| compound | case | theory | remark | ΔE_sw (switching barrier) [meV per formula unit] |
|---|---|---|---|---|
| Ca and Ta co-doped wurtzite AlN (8.33% and 4.17% of cation sites, respectively) | stress-free, one quasi-random Al42Ca4Ta2N48 cell, lowest unconstrained path found for polarization reversal in 48 formula units | r²SCAN+rVV10 | not checked against measurements | 70.1 |